* tetragonal LaCu₂Zn₉ (I4₁/amd): r2SCAN L* (CIELAB colour) 86, colour parameter a* -3, b* 2, chroma C* 3
* monoclinic Ag₅In₂Ga₂ (C2/m): r2SCAN shortest Ag–Ga distance 2.70 angstrom, shortest Ag–In distance 2.84 angstrom, Ag–Ag nearest-neighbor distance 2.85 angstrom
* hexagonal Tb₂OSeF₂ (P6₃/m): r2SCAN conduction-band density-of-states effective mass 2.7 m₀, N_C (300 K) 1.1e+20 per cm³, energy distance from the lowest conduction band to the next 0.02 eV, hole effective mass m_h* 1.5 m₀, m*_DOS,h 5.1 m₀, effective density of states for holes at T = 300 K 2.9e+20 per cm³
* tetragonal PdPt₇Bi₂P₂ (I4/mmm): r2SCAN bulk modulus 153 GPa
* orthorhombic ordered Sr₀.₅Ca₀.₅Al₂O₄ (Imm2): r2SCAN mean Bader basin volume V_Bader of Sr 18.3 Å3, mean Bader basin volume V_Bader of Ca 11.9 Å3, mean Bader basin volume V_Bader of Al 3.5 Å3, mean Bader basin volume V_Bader of O 16.7 Å3
* Nb3W2Mo (Imma): r2SCAN mean Bader basin volume V_Bader of Nb 14.6 Å3, mean Bader basin volume V_Bader of W 19.5 Å3, mean Bader basin volume V_Bader of Mo 17.9 Å3
* orthorhombic LiGdO₂ (Pnma): r2SCAN mean Bader basin volume V_Bader of Li 3.1 Å3, mean Bader basin volume V_Bader of Gd 14.8 Å3, mean Bader basin volume V_Bader of O 16.9 Å3
* CaY2Se3 (Immm): r2SCAN atomic volume 24.4 Å3/atom
* monoclinic RbLiZrSe₃ (P2₁/m): r2SCAN+rVV10 formation energy relative to the convex hull 0.0 meV per atom, energy of cohesion 4.33 eV/atom, volumetric mass density 4.33 g/cm³
* TaFeCoAl (F-43m): r2SCAN mean Bader basin volume V_Bader of Ta 14.0 Å3, mean Bader basin volume V_Bader of Fe 15.8 Å3, mean Bader basin volume V_Bader of Co 15.7 Å3, mean Bader basin volume V_Bader of Al 6.6 Å3
* tetragonal MnRhCuZn (I-4m2): r2SCAN average net Bader charge per Mn atom 0.74 e, average net Bader charge per Rh atom -0.84 e, average net Bader charge per Cu atom -0.13 e, average net Bader charge per Zn atom 0.22 e
* monoclinic Pd₈AuZn₂ (C2/m): r2SCAN reflectivity (450 nm) 57 %, reflectivity (550 nm) 62 %, reflectivity (633 nm) 65 %, reflectivity (650 nm) 65 %
* tetragonal La₂IrGa₁₂ (P4/nbm): r2SCAN ρλ along the worst axis 67.5 ×10⁻¹⁶ Ω m²
* trigonal SnSiSe₃ (P-31m): r2SCAN+rVV10 Sn 5s PDOS at E_F (states/eV/Sn atom) 0.52, Sn 5p PDOS at E_F (states/eV/Sn atom) 0.042, Si 3p PDOS at E_F (states/eV/Si atom) 0.027, Se 4p PDOS at E_F (states/eV/Se atom) 0.42
* rhombohedral Mg₃IO₆ (R-3): r2SCAN enthalpy of formation -1.90 eV/atom
* monoclinic Na₂CeNpS₄ (P2/m): r2SCAN average net Bader charge per Na atom 0.87 e, average net Bader charge per Ce atom 1.86 e, average net Bader charge per Np atom 1.89 e, average net Bader charge per S atom -1.37 e
* CuAg2Au5 (I4/mmm): r2SCAN Au–Au nearest-neighbor distance 2.83 angstrom, shortest Cu–Au distance 2.83 angstrom, Ag–Ag nearest-neighbor distance 2.86 angstrom
* orthorhombic NbV₄Ga (Cmmm): r2SCAN Ga 4p orbital occupancy per atom 2.7, occupied Ga 4p band center relative to the Fermi level -3.00 eV
* triclinic SiO₂ (P-1): r2SCAN effective hole mass along a direction 8° from the a axis 9.9 m₀, hole effective mass at 8° from the normal to the ab plane 13 m₀, effective mass of holes at 12° to the b-axis 46 m₀
* Ag(O2)F2 (C2/m): r2SCAN+rVV10 effective mass of electrons 3.90 m₀
* monoclinic ordered AlTeBr₀.₅Cl₀.₅ (Cm): r2SCAN+rVV10 shifted to the HSE06 gap n(589 nm) at 44° from the a axis 2.16, n (λ = 589 nm, E at 46° to c) 2.26, index of refraction for b-polarized light (589 nm) 2.41
* triclinic C₈H₆BrCl₃O (P-1): r2SCAN+rVV10 mean Bader basin volume V_Bader of C 9.1 Å3, mean Bader basin volume V_Bader of H 5.8 Å3, mean Bader basin volume V_Bader of O 12.8 Å3, mean Bader basin volume V_Bader of Br 34.9 Å3, mean Bader basin volume V_Bader of Cl 29.4 Å3
* monoclinic BaRhGe (P2₁/c): r2SCAN reflectivity (450 nm) 43 %, reflectivity (550 nm) 41 %, reflectivity (633 nm) 44 %, reflectivity (650 nm) 45 %
* monoclinic ReI₃ (P2₁/m): r2SCAN+rVV10 formation energy relative to the convex hull 0.0 meV per atom, energy of cohesion 3.16 eV/atom, volumetric mass density 6.42 g/cm³, E_form (SOC) -0.048 eV/atom; vs experimental value: ReI3 (phase not stated): density 6.37 g/cm³, formation enthalpy -10 kJ/mol (single crystal, 298 K)
* hexagonal CaRh₃GaSi (P-6m2): r2SCAN real part of the dielectric constant at a wavelength of 633 nm -5.9, dielectric loss factor ε″ at 633 nm wavelength 14
* tetragonal Na₄OBr₂ (I4/mmm): r2SCAN elastic stiffness C11 58.8 GPa, elastic stiffness C12 12.1 GPa, elastic stiffness C13 14.8 GPa, elastic stiffness C33 55.1 GPa, elastic stiffness C44 13.2 GPa, elastic stiffness C66 17.2 GPa
* trigonal Sc₉Mg₃O₂ (P-3m1): r2SCAN incompressibility K 72.4 GPa
* monoclinic V₂O₃: r2SCAN+U elastic stiffness C46 -17.5 GPa
* triclinic Yb₂CoOsO₆ (P-1): r2SCAN+U ρλ along the worst axis 295 ×10⁻¹⁶ Ω m²
* C5H6OS (P21/c): r2SCAN+rVV10 atomic volume 10.1 Å3/atom
* HoTm5N6 (C2/m): r2SCAN shortest Tm–N distance 2.38 angstrom, shortest Ho–N distance 2.41 angstrom
* monoclinic K₄Cr₂O₇ (C2): r2SCAN+U average net Bader charge per K atom 0.87 e, average net Bader charge per Cr atom 2.07 e, average net Bader charge per O atom -1.09 e